Computed values

Task: estimate the HISS result for a (100) film of Fe4Ni5 (about 11 Å thick ({110} on the underlying cubic axes)) (remark: doubtful: the run may have ended in a false, metastable or unconverged electronic or spin state).
Answer: workfunction 3.71 eV

Task: estimate the HSE06 result for a neutral P vacancy (site 1 of 2) in Ga2PAs (space group Pmc21) (32-atom cell, from the pure elements) (remark: doubtful: it includes the strain energy of another functional's geometry).
Answer: E_form 3.57 eV

Task: estimate the r²SCAN result for a neutral Se interstitial in TiSn3S7Se (space group R3m) (24-atom cell, from the pure elements).
Answer: E_form 1.67 eV

Task: estimate the GGA-PBEsol result for ScSbTe3 (space group Pnma, No. 62).
Answer: bulk elastic modulus 32 GPa

Q: What does HSE06 give for the (100) surface plane of Na2CdGeO4 (space group I-4, No. 82) (12.8 Å thick layer)?
A: The computed band gap is 3.10 eV.

Task: estimate the r²SCAN result for neutral interstitial nitrogen in IrAg2Zn5 (space group C2/m, No. 12) (32 atoms per supercell, pure elements as reference).
Answer: E_form 1.79 eV

Task: estimate the r²SCAN+D3(BJ) result for a chlorine atom occupying a sulfur lattice site in SiSSe (space group P-1, No. 2) (1-in-12 replacement).
Answer: ΔE_sub 0.86 eV

Task: estimate the r²SCAN result for a niobium atom occupying a rhodium lattice site in L10 VRh (1-in-16 replacement).
Answer: ΔE_sub 1.08 eV

Task: estimate the BLYP result for the (11-20) surface plane of K2PbSnAs2 (space group P3m1, No. 156) (4.2 Å thick layer).
Answer: specific surface energy 0.18 J m-2

Task: estimate the SOGGA result for La substituting for Y (site 3 of 3) in MgY2Zn3 (space group P-3m1) (1 in 12).
Answer: electronic density of states near the Fermi level (within about 0.4 eV) 0.534 states/eV per atom

Task: estimate the GGA-PBEsol result for CuSiP2 (space group I-42d).
Answer: electronic density of states near the Fermi level (within about 0.4 eV) 0.473 states/eV per atom, elastic modulus C11 105.0 GPa, elastic modulus C12 114.8 GPa, elastic modulus C13 88.42 GPa, elastic modulus C33 138.7 GPa and elastic modulus C44 24.30 GPa

Task: estimate the HSE06 result for Ca5Ir3S9O3 (space group P-62m, No. 189).
Answer: magnetic moment per atom 0.07 μB/atom

Q: What does SevenNet-l3i5 (machine-learned potential) give for the (001) surface of YCo4Sn2Ge4 (space group I-42m) (12.5 Å film)?
A: The specific surface energy is 0.77 J m-2.

Q: What does optB88-vdW+U+SOC give for KRbMnF5 (space group Pmmm, No. 47)?
A: The computed band gap is 1.66 eV.

Q: What does HSE06 give for a neutral N interstitial in Ga2Al4N5P (space group P3m1) (36-atom cell, from the pure elements) (remark: doubtful: it includes the strain energy of another functional's geometry)?
A: The E_form is -0.38 eV.

Q: What does r²SCAN give for Sc6SiAs2Se3 (space group C2/m, No. 12)?
A: The electronic density of states near the Fermi level (within about 0.4 eV) is 0.333 states/eV per atom.

Q: What does r²SCAN give for CdIn2SiAs4 (space group I-42m, No. 121)?
A: The elastic modulus C33 is 85.11 GPa, the elastic modulus C44 is 42.78 GPa, the polycrystalline Poisson's ratio ν (Hill average) is 0.285, the longitudinal sound velocity vl (polycrystalline) is 4.440 km s⁻¹, the aggregate shear-wave velocity VS is 2.436 km s⁻¹ and the Debye temperature from elastic constants is 272.3 K.

Q: What does HSEsol+SOC give for the (100) surface of NaOsO3 (space group Pnma) (8.0 Å film)?
A: The electronic density of states near the Fermi level (within about 0.4 eV) is 0.276 states/eV per atom.

Q: What does MS1 give for AgPt3Au4Al8 (space group P1) (remark: doubtful: it includes the strain energy of another functional's geometry)?
A: The E_form is -0.70 eV atom⁻¹.

Task: estimate the LDA result for a neutral palladium self-interstitial in PdAg15 (space group P-6m2, No. 187) (Ag-rich environment, 32 atoms per supercell) (remark: doubtful: it includes the strain energy of another functional's geometry).
Answer: E_form 1.88 eV

Task: estimate the PBEsol+DMFT result for the (10-10) surface of TaCrAlC (space group P63mc) (10.3 Å film).
Answer: largest persistent d-electron local moment in the paramagnet 3.091 μ_B and instantaneous d-shell moment (maximum over sites) 3.439 μ_B

Task: estimate the GGA-PBEsol result for the (110) surface plane of Hf3SiN (space group Cmcm, No. 63) (9.6 Å thick layer).
Answer: electronic density of states near the Fermi level (within about 0.2 eV) 0.702 states/eV per atom

Q: What does MACE-MPA-0+D3(BJ) (machine-learned potential) give for Cu3VSeS3 (space group R3m, No. 160)?
A: The E_form is -0.55 eV atom⁻¹.

Task: estimate the PBEsol+D3 result for Si substituting for Ga (next to 1 In and 3 Se) in In4Ga2TeSe5 (space group P3m1) (1 in 6) (remark: doubtful: the moment doesn't fit the electron count, so bands are partly filled on this k-mesh).
Answer: total spin magnetic moment of the cell 0.502 μ_B and largest local magnetic moment (spin contribution) 0.045 μ_B

Task: estimate the HSE06 result for the (10-11) surface plane of Pt7Ag6 (space group R-3m, No. 166) (13.5 Å thick layer) (remark: doubtful: it includes the strain energy of another functional's geometry).
Answer: specific surface energy 1.29 J m-2

Task: estimate the r²SCAN+D3(BJ) result for a nanosheet of NiNb2S4Se2 (space group C2/m, No. 12) (1L).
Answer: E_form -0.87 eV atom⁻¹

Q: What does HSE06 give for KMgCuS2 (space group P2/c)?
A: The computed largest energy gap near the Fermi level is 3.744 eV and the computed energy gap between occupied and unoccupied states is 3.744 eV.

Task: estimate the GGA-PBEsol result for In2AlN2P (space group C2, No. 5) (remark: doubtful: it relaxed to a cell whose proportions differ from the given one's by over 8%).
Answer: electronic density of states near the Fermi level (within about 0.4 eV) 0.107 states/eV per atom

Task: estimate the HSE06 result for Pb4SnSe5 (space group Immm, No. 71).
Answer: computed direct gap Eg,dir 0.478 eV

Task: estimate the HSE06 result for a (10-10) film of Na3Sr3Sb2Bi (about 14 Å thick (on the ordered crystal's own axes)).
Answer: computed band gap 0.87 eV

Q: What does GGA-PBEsol give for the (010) surface of Pd2Sn (space group Pnma) (4.3 Å film)?
A: The workfunction is 4.79 eV.

Q: What does GGA-PBEsol give for ZnReF6 (space group R-3, No. 148)?
A: The elastic modulus C44 is 35.66 GPa, the largest local magnetic moment (spin contribution) is 1.709 μ_B, the polycrystalline Poisson's ratio ν (Hill average) is 0.142, the longitudinal sound velocity vl (polycrystalline) is 3.037 km s⁻¹, the aggregate shear-wave velocity VS is 1.962 km s⁻¹ and the Debye temperature from elastic constants is 270.3 K.